A surface Zn atom (bonded to 3 O, and to N of the adsorbate; 1.6 Å below the adsorbate-free surface's top heavy atom) beside reacted ZrCp(NMe2)3 (split into C9H17N2Zr (on O and Zn) and C2H6N (on Ga)) on pristine am-InGaZnO4 surface (coverage 0.86 per nm²) was studied in HSE06 ΔSCF on r2SCAN+rVV10 geometries (remark: its lab check passed, but had no case like this; one small patch, and a learned potential made the glass; other products may be lower), where its core-level Zn 2p3/2 binding-energy shift (relative to the substrate's own line) equals -0.08 eV.

Within HSE06 ΔSCF on r2SCAN+rVV10 geometries, a surface Zn atom (bonded to 4 O; 1.3 Å below the adsorbate-free surface's top heavy atom; one of 2 alike) beside reacted HF (split into F (on Zn) and H (on O)) on hydroxylated wurtzite ZnO(0001), with 5.6 bridging OH per nm² (coverage 0.92 per nm²) (remark: its lab check passed, but had no case like this; the slab has an unscreened polarization field; the slab's own field lowers the top's lines by roughly 0.2 eV against the substrate's; other products may be lower) is found to have a core-level Zn 2p3/2 binding-energy shift (relative to the substrate's own line) of 0.74 eV.